{"formula": "Dy3CuSnS7", "sg": "P6_3", "measured": "density 5.9 g/cm³ (hexagonal, X-ray density)", "xc": "r2SCAN meta-GGA", "remark": "4f levels left out", "ΔE_hull [meV per atom]": 11, "density ρ [g/cm^3]": 5.82, "spin-orbit-corrected formation energy per atom [eV atom⁻¹]": -1.662}
{"formula": "La7Pt2Ge2", "sg": "Imm2", "xc": "r2SCAN meta-GGA", "density of states at the Fermi level with spin-orbit coupling [per eV per atom]": 0.83}
{"formula": "ordered TaSe1.5S0.5", "sg": "P-6m2", "xc": "r²SCAN+rVV10", "formation energy [eV atom⁻¹]": -1.00}
{"formula": "La6RuRh", "sg": "R-3", "case": "99Ru Mössbauer spectrum", "xc": "r2SCAN meta-GGA", "δIS (Ru, rel. to Ru metal) [mm/s]": 0.46, "quadrupole coupling eQV_zz at the Ru site [mm/s]": -0.01, "principal component of the electric field gradient at the ruthenium site [×10²¹ V/m²]": -0.086, "Ru-site field-gradient asymmetry parameter": 0.00}
{"formula": "tetragonal chromium monoboride", "sg": "I4_1/amd", "xc": "r2SCAN meta-GGA", "Cr 3d orbital occupancy per atom": 5.1, "occupied Cr 3d band center relative to the Fermi level [eV]": -2.98, "B 2p orbital occupancy per atom": 2.5, "occupied B 2p band center relative to the Fermi level [eV]": -5.45}
{"formula": "Ba2TiPoO6", "sg": "Fm-3m", "xc": "r2SCAN meta-GGA", "average volume per atom [A^3/atom]": 14.8}
{"formula": "CaMgSnO4", "sg": "Imma", "xc": "r2SCAN meta-GGA", "formation energy [eV atom⁻¹]": -2.57}
{"formula": "Bi(SeO3)Br", "sg": "P2_12_12_1", "xc": "r2SCAN meta-GGA", "principal component of the electric field gradient at the bismuth site [×10²¹ V/m²]": -19.4, "Bi-site field-gradient asymmetry parameter": 0.42, "magnitude of CQ(Bi) [MHz]": 198, "frequency of the uppermost Bi NQR line [MHz]": 32.5, "principal component of the electric field gradient at the selenium site [×10²¹ V/m²]": -35.4, "Se-site field-gradient asymmetry parameter": 0.07}
{"formula": "La2Ni2O5", "sg": "C2/c", "xc": "r²SCAN+U", "hole mass along the b-axis [m₀]": 2.3, "mh* (∥ a) [m₀]": 3.2, "effective mass of holes along c* [m₀]": 7.2}
{"formula": "TaMoB", "sg": "Cmcm", "xc": "r2SCAN meta-GGA", "density of states at the Fermi level with spin-orbit coupling [per eV per atom]": 0.30}
{"formula": "GaSnTaO6", "sg": "P-31c", "xc": "r2SCAN meta-GGA", "magnitude of CQ(O) [MHz]": 4.70, "frequency of the uppermost O NQR line [MHz]": 1.29}
{"formula": "TlPaTeO6", "sg": "P-31c", "xc": "r2SCAN meta-GGA", "mean atoms-in-molecules (AIM) basin volume for Tl [Å³]": 32.1, "mean atoms-in-molecules (AIM) basin volume for Pa [Å³]": 17.0, "mean atoms-in-molecules (AIM) basin volume for Te [Å³]": 8.7, "mean atoms-in-molecules (AIM) basin volume for O [Å³]": 17.2}
{"formula": "Heusler YPd2Bi", "xc": "r2SCAN meta-GGA", "imaginary part of the interband dielectric function at 0.5 eV": 32, "imaginary part of the interband dielectric function at 0.75 eV": 34, "imaginary part of the interband dielectric function at 1 eV": 28, "imaginary part of the interband dielectric function at 1.25 eV": 25, "imaginary part of the interband dielectric function at 1.5 eV": 35, "imaginary part of the interband dielectric function at 2 eV": 15}
{"formula": "Rb2Na3ReO6", "sg": "C2/m", "xc": "r2SCAN meta-GGA", "hole effective mass at 5° from [10−1] [m₀]": 5.2, "hole effective mass at 2° from [101] [m₀]": 12, "hole mass along the b-axis [m₀]": 32}
{"formula": "Th4PaO10", "sg": "I4/m", "xc": "r2SCAN meta-GGA", "Pa-site μ_spin magnitude (incl. SOC) [μB]": 0.67, "total spin magnetic moment with spin-orbit coupling [μB per formula unit]": 0.91}
{"formula": "Rb2PbSn2Se4", "sg": "C2/m", "xc": "r²SCAN+rVV10", "valence-band separation Ev1 − Ev2 [eV]": 0.85}